ZnFeMoO4 [Imma] by r2SCAN+U => volume 11.3 Å³/atom